First-principles data

| Formula | System | Theory | Remark | Internuclear distance of the oxygen-silicon bond [Å] | O–Si bond length to the adsorbate [Å] |
|---|---|---|---|---|---|
| amorphous SiO<sub>2</sub> surface at a coverage of 4.1 OH per nm² | surface O atom (bonded to Si, and to Si of the adsorbate; 0.4 Å below the adsorbate-free surface's top heavy atom) beside the adsorbed product of the step O-Si(nPr)(OMe)2* + H2O → O-Si(nPr)(OH)(OMe)* + MeOH (earlier: Si(nPr)(OMe)3 binds at O-H and loses OMe as MeOH), surface coverage 0.69 nm⁻² | r2SCAN+rVV10 | one small patch, and a learned potential made the glass; the surface is metastable, as it has a lower form; the product may have lower forms | 1.60 | 1.65 |